Calculated properties

With r2SCAN, we obtain for VSnS3Se [Ima2] a DOS near EF (about ±0.4 eV) of 0.458 states/eV per atom, a spin polarization near the Fermi level of 67.03 % and a largest single-site spin moment (m_max) of 1.260 Bohr magnetons.
With PBEsol, we obtain for a PdV(110) slab [P4/mmm, No. 123] (t_film = 5.6 Å) an avg. NN distance rNN of 2.564 Å, a z_max − z_min of the slab's atomic positions of 3.744 Å and a minimum interatomic distance of 2.509 Å.
Calculations on neutral Al on the Ta site (Al(Ta)) in Al6CuTa [P4/mmm, No. 123] (supercell size: 32 atoms) with r2SCAN yield a DOS near EF (about ±0.4 eV) of 0.432 states/eV per atom.
With r2SCAN, we obtain for the (001) surface of LiAlH4 [I41/a] (5.2 Å film) a theoretical electronic band gap of 4.99 eV.